DFT results

compound  symmetry  system  functional  remark  result
potassium lead tantalum oxide (K₂PbTa₂O₇)  I4/mmm, No. 139  -  r2SCAN+rVV10  -  CBM effective mass 0.48 m_e
Ag2CuSiTe4  I-42m  -  BLYP  doubtful: it includes the strain energy of another functional's geometry  formation enthalpy 0.00 eV atom⁻¹
C₈H₉NOS  P1̄, No. 2  -  r2SCAN+rVV10  doubtful  hole effective mass mh* harmonically averaged over directions 3.208 m_e
Rh₃Ru₅ intermetallic  I4̄m2, No. 119  -  r2SCAN  -  D_calc 12.39 g/cm^3; ⟨dNN⟩ 2.657 Å; unit-cell parameter a 3.794 Å; unit cell dimension c 15.16 Å; average distance from the Ru site to its 12 nearest neighbors 2.681 Å
TaCu₃ intermetallic  Fm3̄m, No. 225  -  r2SCAN+SOC  -  average volume per atom 13.0 Å³ per atom
CoRhAs2  Pmc21  -  PBEsol  -  bulk modulus B 180 GPa
InGaBi2  C2/m  +0.8% biaxial strain in the (001) plane  PBEsol  -  average volume per atom 27.3 Å³ per atom
CsAlS2  C2/c  -  r2SCAN  -  CBM effective mass 0.34 m_e